[SevenNet-0 (machine-learned potential)] RuIrO4 (I41md), H(i) (q = 0) defect, 24-atom supercell, referenced to the pure elements: energy of formation = -0.47 eV
[DFT-LDA] Ti5Ni4P4 (P-1), Vac(Ti) (q = 0) defect (11-fold site), 26-atom supercell, referenced to the pure elements (remark: doubtful: it includes the strain energy of another functional's geometry): energy of formation = 3.78 eV
[SCAN] ZrFe6P4 (P-6m2), neutral Fe vacancy (12-fold site), 33-atom cell, from the pure elements (remark: doubtful: it includes the strain energy of another functional's geometry): energy of formation = 1.11 eV
[MACE-MPA-0 (machine-learned potential)] BaCe2ZnS5 (I4/mcm), Ba(Ce) (q = 0) defect, 36-atom supercell, referenced to the pure elements: energy of formation = 0.51 eV